First-principles data

ordered Hf2.5Zr3.5FeNi in C2, #5; PBEsol; average distance from Hf to its 4 nearest neighbors 2.996 Å; average distance from Zr to its 4 nearest neighbors 2.741 Å